Q: What does PBEsol ΔSCF on r²SCAN+rVV10 geometries give for a Mo atom (bonded to 4 N, and to 2 O of the surface) of intact adsorbed Mo(NtBu)2(NMe2)2 on hydroxylated monoclinic HfO2(-111), with 2.3 terminal OH and 2.3 bridging OH per nm² (coverage 0.57 per nm²) (remark: not checked against measurements; less sure for a transition metal in a compound)?
A: The core-level Mo 3d5/2 binding-energy shift (relative to Mo bonded to 4 N in gaseous Mo(NtBu)2(NMe2)2) is 0.19 eV.

Task: estimate the r²SCAN ΔSCF on r²SCAN+rVV10 geometries result for a Mo atom (in Cl4Mo; bonded to 4 Cl, and to O and 2 Ir of the surface) of reacted MoCl5 (split into Cl4Mo (on Ir and O) and Cl (on Ir)) on Ir(111), with a quarter layer of O in fcc hollows (2×2) (coverage 0.98 per nm²) (remark: not checked against measurements; other products may be lower; less sure for a transition metal in a compound).
Answer: vacuum-referenced Mo 3d5/2 binding-energy shift from Mo bonded to 6 C in gas-phase molybdenum hexacarbonyl (using the adsorbate-free surface's work function) 0.28 eV, initial-state part of the Mo 3d5/2 shift (relative to Mo bonded to 6 C in gaseous hexacarbonylmolybdenum, after adding the adsorbate-free surface's work function) 3.54 eV and final-state (screening) part of the Mo 3d5/2 shift (relative to Mo bonded to 6 C in gaseous hexacarbonylmolybdenum, after adding the adsorbate-free surface's work function) -3.26 eV